DFT results

Formula, Space group, System, Theory, Remark, Result
H-passivated InN(0001) (2×2) surface with N adatoms, -, "reaction CH3(g) + H* → CH4(g) (abstraction by a radical) at a surface N adatom, 1.30 nm² surface cell", rev-vdW-DF2//r²SCAN+rVV10, not checked against measurements, "reaction energy (from the separated reactants to the separated products) -0.06 eV; reaction energy (from the separated reactants to the adsorbed products, before desorption) -0.15 eV; desorption energy of the gaseous product 0.09 eV"
cobalt at the symmetric [1-10] tilt boundary Σ3 (112) of fcc rhodium, -, "dopant on Rh site, 5.65 dopant atoms/nm²", LDA + Landauer transport, the same calculation in r2SCAN missed its lab check on pure metals' clean boundaries; the functionals differ widely on the added resistance; what a magnetic solute adds depends strongly on the functional; may not be converged, specific resistance of one spin channel alone (spin up) 0.765 fΩ m²; specific resistance of one spin channel alone (spin down) 0.843 fΩ m²
CH2OH* dissociation to CH2* + OH* on NiAl(100)-Al, -, -, r²SCAN+rVV10//rev-vdW-DF2, the same calculation in rev-vdW-DF2 missed its lab check, activation barrier from the adsorbed reactant 0.62 eV
C on Te's site beside a vacancy of Te across the layer in free-standing monolayer 2H-MoTe2, -, -, rev-vdW-DF2, not checked against measurements, binding energy (positive if they attract) (between neutral defects) 1.29 eV
wurtzite AlN with Be on 4.17% of the cation sites and Si on 4.17% of the cation sites, -, "stress-free, one quasi-random Al44Be2Si2N48 cell, lowest unconstrained path found for polarization reversal in 48 formula units", HSE06 on r²SCAN+rVV10 geometries, -, calculated band gap (at the transition state) 4.91 eV
a Si dangling bond (backed by two C and one O) near the interface of SiO2 on 3C-SiC(001), -, 0.7 Å into the 3C-SiC from interface 1, HSE06 hybrid DFT, one site in one model, "net spin moment (charge state 0) 1 μB; length of the Si atom's shortest bond, to O (charge state 0) 1.657 Å; intrinsic atomic orbital (IAO) charge of the Si atom (charge state 0) 1.00 e; largest Hirshfeld spin of one atom, on Si (charge state 0) 0.57 μB"
TaN, P-62m, "S migration by the interstitial mechanism, at rest S takes a site of N and pushes that atom out", r2SCAN meta-GGA, "not checked against measurements; the small cell strains the interstitial, raising its energy; the small cell strains the saddle, raising its energy; a lower path may have been missed", migration barrier for diffusion in three dimensions (without zero-point energy) 5.37 eV; migration barrier for diffusion in three dimensions (with zero-point energy) 5.35 eV
amorphous indium magnesium oxide (In:Mg = 5:1 in atomic ratio) with interstitial hydrogen, -, "Δμ = 0 relative to ½H2, E_F = CBM, sample 5 with 145 atoms", HSE06 (relaxed in HSE06), "a learned potential made the glass; the activation energy is too high, to judge by measurements on In-Ga-Zn oxides", lowest formation energy plus long-range migration barrier (charge +1) -0.44 eV